Computed values

r2SCAN meta-GGA gives the 11 non-hydroxyl O atoms (those within 4 Å of the defect) at interstitial H (charge +1; as a hydroxyl; nearest metals Zn at 2.4 Å, In at 2.7 Å, In at 2.8 Å, In at 3.0 Å and In at 3.5 Å) in amorphous In-Zn-O with In:Zn = 5:1 (remark: not checked against measurements; a learned potential made the glass; without the cell's charged background, about 0.2 eV higher per unit of positive charge) a mean O 1s binding energy shift in the initial-state approximation, relative to the same atoms without the defect of 0.00 eV.

r2SCAN meta-GGA predicts that the 12 O atoms (those within 4 Å of the defect) at an O vacancy (charge +2; the missing O was bonded to 4 In; nearest metals In at 2.1 Å, In at 2.2 Å, In at 2.4 Å, In at 2.6 Å and In at 3.5 Å) in amorphous In-Ga-O with In:Ga = 3:1 (remark: not checked against measurements; a learned potential made the glass; the structure isn't a minimum in HSE06; without the cell's charged background, about 0.2 eV higher per unit of positive charge) has a mean O 1s binding energy shift in the initial-state approximation, relative to the same atoms without the defect of 0.01 eV.

r2SCAN meta-GGA predicts that the 84 O atoms in amorphous In-Zn-O with In:Zn = 1:2 (defect-free quenched configuration #7) (remark: not checked against measurements; a learned potential made the glass) has a mean initial-state O 1s core-level shift (CLS) of the 6 sites with 2 In and 1 Zn nearest neighbours, relative to the mean binding energy of all O sites of -0.19 eV, a mean initial-state O 1s core-level shift (CLS) of the 27 sites with 2 In and 2 Zn nearest neighbours, relative to the mean binding energy of all O sites of -0.01 eV, a mean initial-state O 1s core-level shift (CLS) of the 3 sites with 2 In and 3 Zn nearest neighbours, relative to the mean binding energy of all O sites of 0.16 eV, a mean initial-state O 1s core-level shift (CLS) of the 7 sites with 3 In and 1 Zn nearest neighbours, relative to the mean binding energy of all O sites of -0.06 eV, a mean initial-state O 1s core-level shift (CLS) of the 3 sites with 3 In and 2 Zn nearest neighbours, relative to the mean binding energy of all O sites of -0.06 eV and a mean initial-state O 1s core-level shift (CLS) of the 28 sites with 1 In and 3 Zn nearest neighbours, relative to the mean binding energy of all O sites of 0.07 eV.

r2SCAN meta-GGA gives the 11 non-hydroxyl O atoms (those within 4 Å of the defect) at interstitial H (charge -1; as a hydroxyl; nearest metals Ga at 2.3 Å, In at 2.7 Å, Zn at 2.7 Å, In at 2.9 Å and In at 3.0 Å) in amorphous In-Ga-Zn oxide (In:Ga:Zn = 2:1:3) (remark: not checked against measurements; a learned potential made the glass; the structure isn't a minimum in HSE06; it may ionize in a larger cell; metals trap two of the electrons, and in HSE06 such forms are almost never as stable as charge +1; without the cell's charged background, about 0.2 eV higher per unit of positive charge) a mean O 1s binding energy shift in the initial-state approximation, relative to the same atoms without the defect of -0.04 eV.

r2SCAN meta-GGA gives the 14 non-hydroxyl O atoms (those within 4 Å of the defect) at interstitial H (charge -1; as a hydroxyl; nearest metals Ga at 2.3 Å, Zn at 2.6 Å, In at 2.7 Å, Ga at 2.7 Å and Ga at 3.0 Å) in amorphous oxide with a metal composition of In:Ga:Zn = 3:2:1 (remark: not checked against measurements; a learned potential made the glass; it may ionize in a larger cell; metals trap two of the electrons, and in HSE06 such forms are almost never as stable as charge +1; without the cell's charged background, about 0.2 eV higher per unit of positive charge) a mean O 1s binding energy shift in the initial-state approximation, relative to the same atoms without the defect of 0.00 eV.

r2SCAN meta-GGA gives the 11 O atoms (those within 4 Å of the defect) at an O vacancy (charge +2; the missing O was bonded to 2 In and 1 Ga; nearest metals In at 2.3 Å, Ga at 2.7 Å, In at 2.8 Å, Ga at 3.1 Å and Ga at 3.3 Å) in amorphous In-Ga-Zn oxide (In:Ga:Zn = 1:4:1) (remark: not checked against measurements; a learned potential made the glass; without the cell's charged background, about 0.2 eV higher per unit of positive charge) a mean O 1s binding energy shift in the initial-state approximation, relative to the same atoms without the defect of 0.03 eV.

r2SCAN meta-GGA gives the 17 O atoms (those within 4 Å of the defect) at an O vacancy holding two H (charge 0; as two H on metals; the missing O was bonded to 2 Ga and 1 Zn; nearest metals Ga at 1.7 Å, Ga at 1.9 Å, Zn at 2.0 Å, Zn at 3.0 Å and Ga at 3.1 Å) in amorphous Ga-Zn-O with Ga:Zn = 2:1 (remark: not checked against measurements; a learned potential made the glass) a mean O 1s binding energy shift in the initial-state approximation, relative to the same atoms without the defect of -0.02 eV.

r2SCAN meta-GGA gives the 11 non-hydroxyl O atoms (those within 4 Å of the defect) at interstitial H (charge -1; as a hydroxyl; nearest metals Ga at 2.5 Å, Zn at 2.6 Å, Ga at 2.7 Å, Zn at 2.8 Å and Ga at 3.0 Å) in amorphous Ga-Zn-O with Ga:Zn = 5:1 (remark: not checked against measurements; a learned potential made the glass; metals trap two of the electrons; without the cell's charged background, about 0.2 eV higher per unit of positive charge) a mean O 1s binding energy shift in the initial-state approximation, relative to the same atoms without the defect of 0.03 eV.

r2SCAN meta-GGA predicts that the 12 O atoms (those within 4 Å of the defect) at an O vacancy (charge +2; the missing O was bonded to 3 Ga; nearest metals Ga at 1.6 Å, Ga at 2.5 Å, Ga at 2.7 Å, Ga at 3.2 Å and Ga at 3.3 Å) in am-Ga2O3 (remark: not checked against measurements; a learned potential made the glass; without the cell's charged background, about 0.2 eV higher per unit of positive charge) has a mean O 1s binding energy shift in the initial-state approximation, relative to the same atoms without the defect of 0.32 eV.